With HSE06, we obtain for a complex of a vacancy on the Mg sublattice and a Na-on-Mg substitution in rock salt MgO (lowest-energy structure taken separately for each charge) (remark: the supercell may bias an open shell's anisotropy; not checked against measurements) a Fermi level above EV at which the stable charge state changes between +1 and 0, for a hydrostatic volume change of -1.5% of 0.314 eV, a Fermi level above EV at which the stable charge state changes between +1 and 0, for a hydrostatic volume change of +1.5% of 0.331 eV, an ε(+1/0) − E_VBM at -2% (001) biaxial strain, lowest-energy orientation of 0.239 eV, an ε(+1/0) − E_VBM at +2% (001) biaxial strain, lowest-energy orientation of 0.286 eV, a thermodynamic transition level (+1/0) relative to the valence band maximum, uniaxial stress along [110] giving -1% strain, energetically preferred orientation of 0.275 eV and a thermodynamic transition level (+1/0) relative to the valence band maximum, uniaxial stress along [110] giving +1% strain, energetically preferred orientation of 0.275 eV.
With HSE06, we obtain for a complex of a Ti-on-Ga substitution and a N-on-O substitution in β-Ga₂O₃ (lowest-energy structure taken separately for each charge) (remark: the pair may not be bound; the supercell may bias an open shell's anisotropy; not checked against measurements) a Fermi level above EV at which the stable charge state changes between +2 and +1, for a hydrostatic volume change of -1.5% of 1.376 eV, a Fermi level above EV at which the stable charge state changes between +2 and +1, for a hydrostatic volume change of +1.5% of 1.429 eV, a defect level E(+2/+1) − Ev, (001) biaxial strain of -2% of 1.131 eV, a defect level E(+2/+1) − Ev, (001) biaxial strain of +2% of 1.551 eV, a (+2/+1) charge transition level above the VBM at -1% strain under uniaxial stress along [100] of 1.329 eV and a (+2/+1) charge transition level above the VBM at +1% strain under uniaxial stress along [100] of 1.474 eV.
With HSE06, we obtain for a complex of interstitial O and a Si-on-Hf substitution in ferroelectric orthorhombic HfO₂ (lowest-energy structure taken separately for each charge) (remark: not checked against measurements) a Fermi level above EV at which the stable charge state changes between 0 and -2, for a hydrostatic volume change of -1.5% of 2.358 eV, a Fermi level above EV at which the stable charge state changes between 0 and -2, for a hydrostatic volume change of +1.5% of 2.287 eV, a defect level E(0/-2) − Ev, (001) biaxial strain of -2% of 2.045 eV, a defect level E(0/-2) − Ev, (001) biaxial strain of +2% of 2.474 eV, a (0/-2) charge transition level above the VBM at -1% strain under uniaxial stress along [100] of 2.295 eV and a (0/-2) charge transition level above the VBM at +1% strain under uniaxial stress along [100] of 2.347 eV.
Calculations on substitutional Re in diamond cubic Si (lowest-energy structure taken separately for each charge) with HSE06 yield a Fermi level above EV at which the stable charge state changes between +1 and 0, for a hydrostatic volume change of -1.5% of 0.013 eV and a Fermi level above EV at which the stable charge state changes between +1 and 0, for a hydrostatic volume change of +1.5% of 0.041 eV.
Calculations on a complex of interstitial H and a F-on-O substitution in HfZrO₄ (Pc, no. 7) (ordered alloy, lowest-energy configuration for each charge state) with HSE06 (remark: the pair may not be bound; not checked against measurements) yield a Fermi level above EV at which the stable charge state changes between +2 and 0, for a hydrostatic volume change of -1.5% of 3.816 eV, a Fermi level above EV at which the stable charge state changes between +2 and 0, for a hydrostatic volume change of +1.5% of 3.827 eV, a defect level E(+2/0) − Ev, (001) biaxial strain of +2% of 3.868 eV, a (+2/0) charge transition level above the VBM at -1% strain under uniaxial stress along [100] of 3.780 eV and a (+2/0) charge transition level above the VBM at +1% strain under uniaxial stress along [100] of 3.854 eV.
Calculations on a complex of a vacancy on the Zn sublattice and a vacancy on the Zn sublattice in InGaZnO₄ (P2/m, no. 10) (cation-ordered structure, lowest-energy configuration for each charge state) with HSE06 (remark: the pair may not be bound; the supercell may bias an open shell's anisotropy; not checked against measurements) yield a Fermi level above EV at which the stable charge state changes between -1 and -3, for a hydrostatic volume change of -1.5% of 2.039 eV, a Fermi level above EV at which the stable charge state changes between -1 and -3, for a hydrostatic volume change of +1.5% of 2.063 eV, a defect level E(-1/-3) − Ev, (001) biaxial strain of -2% of 2.061 eV, a defect level E(-1/-3) − Ev, (001) biaxial strain of +2% of 2.034 eV, a (-1/-3) charge transition level above the VBM at -1% strain under uniaxial stress along [100] of 2.048 eV and a (-1/-3) charge transition level above the VBM at +1% strain under uniaxial stress along [100] of 2.058 eV.
Calculations on Ga on N's site in wurtzite GaN (P63mc) (in its lowest form at each charge) with HSE06 (remark: not checked against measurements) yield a Fermi level above EV at which the stable charge state changes between +1 and 0, for a hydrostatic volume change of -1.5% of 2.165 eV, a Fermi level above EV at which the stable charge state changes between +1 and 0, for a hydrostatic volume change of +1.5% of 2.143 eV, a defect level E(+1/0) − Ev, (001) biaxial strain of -2% of 1.902 eV, a defect level E(+1/0) − Ev, (001) biaxial strain of +2% of 2.212 eV, a thermodynamic transition level (+1/0) relative to the valence band maximum, uniaxial stress along [100] giving -1% strain, energetically preferred orientation of 2.076 eV and a thermodynamic transition level (+1/0) relative to the valence band maximum, uniaxial stress along [100] giving +1% strain, energetically preferred orientation of 2.153 eV.
With HSE06, we obtain for a P-on-Si substitution in β-Si₃N₄ (lowest-energy structure taken separately for each charge) (remark: not checked against measurements) a Fermi level above EV at which the stable charge state changes between +1 and -1, for a hydrostatic volume change of -1.5% of 4.077 eV, a Fermi level above EV at which the stable charge state changes between +1 and -1, for a hydrostatic volume change of +1.5% of 3.955 eV, a defect level E(+1/-1) − Ev, (001) biaxial strain of -2% of 4.212 eV, a defect level E(+1/-1) − Ev, (001) biaxial strain of +2% of 3.772 eV, a thermodynamic transition level (+1/-1) relative to the valence band maximum, uniaxial stress along [100] giving -1% strain, energetically preferred orientation of 4.026 eV and a thermodynamic transition level (+1/-1) relative to the valence band maximum, uniaxial stress along [100] giving +1% strain, energetically preferred orientation of 3.979 eV.